Calculated properties

PET-OMat-S (machine-learned potential) predicts that ordered Ba0.25Sr0.75AgSb in C2/m has a bulk modulus of 40 GPa.

SevenNet-0 (machine-learned potential) predicts that Zr3Ta3SiAs2 in P-62m has a bulk modulus of 151 GPa.

MACE-MPA-0 (machine-learned potential) gives BaPtIn5 in P4/mmm a bulk modulus of 49 GPa.

PET-OMat-S (machine-learned potential) gives Cs2FeGeTe4 in I-42m a bulk modulus of 14 GPa.